Calculated properties

DFT (r2SCAN) run on monoclinic Li3Cd2IrO6 [C2/m], 193Ir Mössbauer parameters finished: quadrupole splitting (Ir) = 0.89 mm/s, field gradient Vzz (Ir) = 5.62 ×10²¹ V/m², field gradient's asymmetry (Ir) = 0.44
DFT (r2SCAN) run on orthorhombic K3Au2 [Immm], 197Au Mössbauer parameters finished: quadrupole splitting (Au) = -1.26 mm/s, field gradient Vzz (Au) = -11.1 ×10²¹ V/m², field gradient's asymmetry (Au) = 0.66
r2SCAN+rVV10 run on Rb4Au2SbP [Amm2], 197Au Mössbauer spectrum finished: quadrupole splitting (Au) = -5.76 mm/s, field gradient Vzz (Au) = -54.3 ×10²¹ V/m², field gradient's asymmetry (Au) = 0.04
DFT (r2SCAN) run on monoclinic Nd3IrO7 [Pm], 193Ir Mössbauer parameters finished: quadrupole splitting (Ir) = 4.24 mm/s, field gradient Vzz (Ir) = 24.3 ×10²¹ V/m², field gradient's asymmetry (Ir) = 0.92
DFT (r2SCAN) run on hexagonal Hf3Ir2CuAl3 [P-62m], 193Ir Mössbauer parameters finished: quadrupole splitting (Ir) = 6.38 mm/s, field gradient Vzz (Ir) = 41.4 ×10²¹ V/m², field gradient's asymmetry (Ir) = 0.00
DFT (r2SCAN) run on tetragonal Nb3Mo2Au [P4/mmm], 197Au Mössbauer parameters finished: quadrupole splitting (Au) = -1.54 mm/s, field gradient Vzz (Au) = -14.5 ×10²¹ V/m², field gradient's asymmetry (Au) = 0.00
DFT (r2SCAN) run on orthorhombic PtAu [Cmmm], 197Au Mössbauer parameters finished: quadrupole splitting (Au) = 0.42 mm/s, field gradient Vzz (Au) = 3.82 ×10²¹ V/m², field gradient's asymmetry (Au) = 0.45
DFT (r2SCAN) run on orthorhombic TiMoAuAl [Pmmm], 197Au Mössbauer parameters finished: quadrupole splitting (Au) = 3.29 mm/s, field gradient Vzz (Au) = 27.9 ×10²¹ V/m², field gradient's asymmetry (Au) = 0.85
DFT (r2SCAN) run on rhombohedral Sc4Ni2Ir [R-3m], 193Ir Mössbauer parameters finished: quadrupole splitting (Ir) = 0.19 mm/s, field gradient Vzz (Ir) = 1.21 ×10²¹ V/m², field gradient's asymmetry (Ir) = 0.00
DFT (r2SCAN) run on trigonal MgIrF6 [P312], 193Ir Mössbauer parameters finished: quadrupole splitting (Ir) = 7.11 mm/s, field gradient Vzz (Ir) = 46.1 ×10²¹ V/m², field gradient's asymmetry (Ir) = 0.00
DFT (r2SCAN) run on YIrIn4 [Cmcm], 193Ir Mössbauer spectrum finished: quadrupole splitting (Ir) = 1.45 mm/s, field gradient Vzz (Ir) = 9.29 ×10²¹ V/m², field gradient's asymmetry (Ir) = 0.23
DFT (r2SCAN) run on orthorhombic Y3IrO [Cmcm], 193Ir Mössbauer parameters finished: quadrupole splitting (Ir) = 2.90 mm/s, field gradient Vzz (Ir) = 18.6 ×10²¹ V/m², field gradient's asymmetry (Ir) = 0.24